## SiH2I on Si-terminated NiSi2(111) with 15.6 preadsorbed Si atoms per nm², cell cross-section 1.15 nm^2
rev-vdW-DF2 results
remark: the surface itself rearranges; the layer rearranges into a lower form than its reference
d_min(Si_ads-Si_surf): 2.35 Å
intra-adsorbate Si–H bond length: 1.49 Å
intra-adsorbate Si–I bond length: 2.49 Å

## SiH3SiH2 adsorbed on Ni/Si-terminated NiSi(111) precovered with 8.6 CO per nm², 1.16 nm² cell
rev-vdW-DF2 results
remark: the surface itself rearranges; the layer rearranges into a higher form than its reference, and a lower one may exist
d_min(Si_ads-Si_surf): 2.41 Å
r_max(Si–H), adsorbate-internal bonds: 1.50 Å
silicon–silicon bond length in the adsorbate: 2.36 Å